Simulation summary

δ′-NNb by optPBE-vdW => DOS within ~0.2 eV of EF 0.208 states/eV per atom, ⟨vF⟩ 4.301 10⁵ m/s
AgLa₄Se₇ [C2/m, monoclinic] by hybrid DFT (HSE06) => DOS within ~0.4 eV of EF 0.041 states/eV per atom
CrLuO₄ [C2/c, monoclinic], at the lattice parameters of LuMoO₄ by DFT (PBEsol) => magnetization M 0.17 μB/atom
cubic perovskite O₃SrTi by HSE06+BSE => R(589 nm) 18.95 %, RI at 589 nm 2.542 [lab value: refractive index 2.41 (cubic, 298 K)]